DFT results

formula	case	functional	remark	result
β-phase Si3N4 (0001) surface functionalized with fluorine at 6.0 atoms/nm² and NH at 6.0 groups/nm²	etch step (*N)2(*NH)SiF + HF(g) + H2O(g) → (*N)(*NH)SiF2 + *NH + H2O(g) (HF breaking the Si-N back bond (to *N), with H2O as the proton's relay), 1.50 nm² cell	rev-vdW-DF2//r²SCAN+rVV10	not checked against measurements	co-adsorption energy of both molecules before reaction (negative if bound) -0.91 eV; reaction energy (from the separated reactants to the separated products) 0.23 eV; reaction energy (from the separated reactants to the separated products, at the best site found) -0.19 eV; reaction energy (from the separated reactants to the adsorbed products, before desorption) -0.18 eV
α-cristobalite SiO2(101) with 4.9 single silanols per nm²	etch step (*O)SiF2(CH3) + HF(g) + NH3(g) → *OH + NH3(g) + SiF3(CH3)(g) (HF breaking the last Si-O back bond, with NH3 as the proton's relay), 1.63 nm² cell	r²SCAN+rVV10	not checked against measurements; a proton is already shared or passed in the adsorbed state	co-adsorption energy of both molecules before reaction (negative if bound) -1.82 eV